Simulation summary

compound & symmetry & case & theory & result \\
\hline
ZrRuPdGa & F-43m, cubic & keeping the ZrRuCoGa lattice & PBEsol & density of states within about 0.2 eV of the Fermi level 0.638 states/eV per atom; mean Fermi velocity 3.955 10⁵ m/s; Drude plasma energy (mean over directions) 4.509 eV; resistivity times mean free path, ρλ (mean over directions) 10.37 10⁻¹⁶ Ω m² \\
Cu2NiO2 & R-3m, rhombohedral & - & PBEsol & density of states within about 0.2 eV of the Fermi level 0.458 states/eV per atom; spin polarisation near the Fermi level 60.83 %; largest spin moment on one atom 0.855 μB \\